Calculated properties

Task: estimate the HSE result for iridium at the silicon position (IrSi) in 4H-SiC (4H polytype, charge -1, spin 1, on the hexagonal site of Si, about Cs symmetry, nucleus: C with 4 Si at 1.88 to 1.90 Å, 4.75 Å from the atom with the most spin) (remark: the ground state is unsure).
Answer: principal ¹³C hyperfine value (smallest in size) 9.27 MHz, principal ¹³C hyperfine value (middle in size) 9.36 MHz, principal ¹³C hyperfine value (largest in size) 12.3 MHz and core-polarization part of the isotropic ¹³C hyperfine coupling -0.79 MHz

Q: What does HSE give for the magnesium–tin complex (MgC–SnC) in diamond (C) (charge +2, spin 1, about C3v symmetry, nucleus: C with 3 C at 1.49 to 1.62 Å, 1 Mg at 1.87 Å and 1 Sn at 2.29 Å, 3.1 Å from the atom with the most spin, mean of 3 alike) (remark: probably depends on the cell's size)?
A: The principal ¹³C hyperfine value (smallest in size) is 10.8 MHz, the principal ¹³C hyperfine value (middle in size) is 10.9 MHz, the principal ¹³C hyperfine value (largest in size) is 41.3 MHz and the core-polarization part of the isotropic ¹³C hyperfine coupling is -12.0 MHz.